| compound | symmetry | functional | range-separation parameter μ [Å⁻¹] |
|---|---|---|---|
| As1 Ba2 Cl1 | P6$_3$/mmc | a fit to the RPA's screening (on r²SCAN's bands) | 1.15 |
| In2 Mg1 S2 Se2 | R$\bar{3}$m | a fit to the RPA's screening (on r²SCAN's bands) | 1.19 |
| RbNaBr2 | R-3m | a fit to the RPA's screening (on r²SCAN's bands) | 1.17 |
| B2 In1 O6 Tl1 | R$\bar{3}$ | a fit to the RPA's screening (on r²SCAN's bands) | 1.43 |
| strontium bismuth tantalum oxide Sr$_2$BiTaO$_6$ | P2$_1$/c | a fit to the RPA's screening (on r²SCAN's bands) | 1.35 |
| Hg2SnSe4 | I-4 | a fit to the RPA's screening (on r²SCAN's bands) | 1.18 |
| weberite-type La$_3$TaO$_7$ | - | a fit to the RPA's screening (on r²SCAN's bands) | 1.40 |
| ordered Cs$_{0.5}$Li$_{0.5}$Br | P4/nmm | a fit to the RPA's screening (on r²SCAN's bands) | 1.19 |
| cadmium cyanamide | R3m | a fit to the RPA's screening (on r²SCAN's bands) | 1.31 |
| Ba3 I3 P1 | Pm$\bar{3}$m | a fit to the RPA's screening (on r²SCAN's bands) | 1.10 |
| tantalum iridium zinc antimonide Ta$_3$Ir$_3$ZnSb$_2$ | Imm2 | a fit to the RPA's screening (on r²SCAN's bands) | 1.41 |
| CsPbF3 | R3c | a fit to the RPA's screening (on r²SCAN's bands) | 1.25 |
| As4 B2 O21 Si6 | P3 | a fit to the RPA's screening (on r²SCAN's bands) | 1.34 |
| gallium tin iodide Ga$_2$SnI$_4$ | C2/m | a fit to the RPA's screening (on r²SCAN's bands) | 1.10 |
| CsCl-type thallium(I) bromide | Pm$\bar{3}$m | a fit to the RPA's screening (on r²SCAN's bands) | 1.18 |
| Fr2NaInI6 | Fm-3m | a fit to the RPA's screening (on r²SCAN's bands) | 1.13 |